With PBEsol, we obtain for Bi_6 cluster adsorbed on bare tetragonal W2N(001) adopting the β-Mo2N structure (most favorable lying-down configuration) (remark: the surface is metastable, as it has a lower form) a shortest Bi-Bi distance in the cluster of 2.97 angstrom, a d_min to surface W of 2.92 angstrom, a Σq_Bader over the cluster atoms of -0.65 e, a μ_spin(cluster), Hirshfeld of 0.0 Bohr magnetons and an adhesion energy from a single-point free-cluster reference at the supported geometry (positive if bound) of 19.58 eV.

Calculations on a N_O-N_O pair in beta-Ga2O3 [C2/m] (ground-state configuration in each charge state) with HSE06 (remark: its two charges lie on unlike sites or axes; not checked against measurements) yield a (+2/0) charge transition level above the VBM at -1.5% hydrostatic volume change of 1.847 eV, a (+2/0) charge transition level above the VBM at +1.5% hydrostatic volume change of 1.909 eV, a thermodynamic transition level ε(+2/0) relative to the valence band maximum under -2% biaxial strain in the (001) plane of 2.037 eV, a thermodynamic transition level ε(+2/0) relative to the valence band maximum under +2% biaxial strain in the (001) plane of 1.654 eV, a CTL (+2/0) referenced to the valence band edge at -1% strain, uniaxial loading along [100] of 1.958 eV and a CTL (+2/0) referenced to the valence band edge at +1% strain, uniaxial loading along [100] of 1.796 eV.

Calculations on a N_C-N_i pair in 4H-SiC (4H polytype, charge +1, spin 1/2, on the quasi-cubic site of C, about Cs symmetry, nucleus: N with 1 C at 1.38 Å and 2 Si at 1.67 to 1.72 Å, part of the defect, 1.38 Å from the atom with the most spin) with HSE06 yield a ¹⁴N principal hyperfine coupling constant (smallest in magnitude) of 6.29 MHz, an intermediate-magnitude principal value of the ¹⁴N hyperfine tensor of -6.67 MHz, a ¹⁴N HFC tensor principal value of greatest magnitude of -6.87 MHz and a core-polarization contribution to the ¹⁴N isotropic hyperfine coupling constant of -3.34 MHz.

Calculations on the gas-phase dissociative ionization e⁻ + GeCl(NMe2) → GeCl⁺ + NMe2 + 2 e⁻ with ωB97M-V//ωB97X-D3(BJ) (remark: not checked against measurements) yield a reaction threshold energy from thermochemistry at 0 K of 10.59 eV.

Calculations on ZrCu5 [F-43m] (r2SCAN structure) with PBEsol + Boltzmann transport with a constant mean free path (remark: the same calculation in r2SCAN missed its lab check; the mean Hall coefficient's sign depends on the scattering that is assumed) yield a 295 K ordinary Hall coeff. (low field, − for electrons, + for holes) of 0.737 ×10⁻¹⁰ m³/C.

With HSE06, we obtain for a B_Al-Si_Al pair in wurtzite AlN [P63mc] (ground-state configuration in each charge state) (remark: not checked against measurements) a (+1/0) charge transition level above the VBM at -1.5% hydrostatic volume change of 5.031 eV, a (+1/0) charge transition level above the VBM at +1.5% hydrostatic volume change of 4.914 eV, a thermodynamic transition level ε(+1/0) relative to the valence band maximum under +2% biaxial strain in the (001) plane of 4.712 eV, a (+1/0) charge transition level above the VBM at -1% strain under uniaxial stress along [100], most favorable defect orientation of 4.997 eV and a (+1/0) charge transition level above the VBM at +1% strain under uniaxial stress along [100], most favorable defect orientation of 4.901 eV.

With r²SCAN+rVV10, we obtain for La-doped wurtzite GaN with La on 8.33% of cation sites (fully relaxed, single Ga44La4N48 SQS, single domain) (remark: not checked against measurements) an elastic constant C11 of 305 GPa, an elastic constant C12 of 132 GPa, an elastic constant C13 of 104 GPa, an elastic constant C33 of 337 GPa and an elastic constant C44 of 80 GPa.

With r2SCAN, we obtain for S at the asymmetric 82° grain boundary (-1 3 -2)/(-1 0 1) in C54 TiSi2 (lowest arrangement found, 4.97 solute atoms per nm², with a the shortest axis and c the longest) (remark: not checked against measurements; the solute changed the boundary's structure; a lower structure may exist) an avg. per-solute segregation energy (ref. ground-state site in bulk TiSi2, negative = attractive) of -3.06 eV.

With PBEsol, we obtain for the band of the antisymmetric Ga-N stretch of NH bonded to three Ga (mixed with the skeletal bend at NH bonded to three Ga; skeletal bend at Ga bonded to three N and O; 11 modes per cell) on GaN(10-10) with OH and H coadsorbed one per site on all first-layer Ga and N atoms respectively (cell area 1.0 nm²) (remark: not checked against measurements; less sure, as it couples to atoms that were held) an IR intensity per cell with the field normal to the surface of 0.7 km/mol.

Calculations on the reaction O-SiMe3* + NH2 → O-SiMe2(CH2)* + NH3 (hydrogen abstraction by a radical; following O-H* + SiMe3(NMe2) → O-SiMe3* + HNMe2; the grafted Si is bonded to one O of the surface) on hydroxylated (101) surface of α-cristobalite SiO2, 4.9 OH nm⁻², all single silanols (1.63 nm² surface cell) with transition-state theory on ωB97M-V//r²SCAN+rVV10 (remark: not checked against measurements; depends on whether the radical takes a hydrogen bond) yield a log k (base 10, s⁻¹) referenced to the adsorbed state, T = 300 °C of 7.0 and a log k (base 10, s⁻¹) referenced to the adsorbed state, T = 400 °C of 8.0.

Calculations on HCl on a-Al2O3 with 7.2 F per nm² (intact molecule, surface coverage 0.90 nm^-2) with RPA@PBEsol//r²SCAN+rVV10 (remark: not checked against measurements; one small patch, and a learned potential made the glass; the surface is metastable, as it has a lower form; a bond of the surface opens) yield an adsorption energy, negative when adsorption is favourable of -0.46 eV.

With PBEsol ΔSCF on HSE06 geometries, we obtain for an In atom (bonded to 4 O at 2.03 to 2.17 Å; 2.6 Å into the amorphous InGaZnO4 from the interface) in a stack of a-HfO2 on a-InGaZnO4 (remark: atoms' shifts narrowly missed their lab check; one small model of the interface) an In 3d core-electron binding energy shift (ΔCEBE), with the a-InGaZnO4 interior average set to zero of 0.13 eV, an In 3d binding-energy shift in the initial-state approximation, referenced to the mean line inside the amorphous InGaZnO4 layer of 0.21 eV and an In 3d binding-energy shift due to final-state effects (reference: average line inside the amorphous InGaZnO4 film) of -0.08 eV.